{"compound": "Na2Ba2Ag2Pb3Bi2Te7", "space_group": "P3m1", "method": "r²SCANh", "density [g/cm³]": 6.39, "energy above competing phases [meV/atom]": 92}
{"compound": "Al2Ge3N4", "space_group": "P1", "method": "r²SCAN", "density [g/cm³]": 4.56, "energy above competing phases [meV/atom]": 75, "cohesive energy [eV/atom]": 4.93}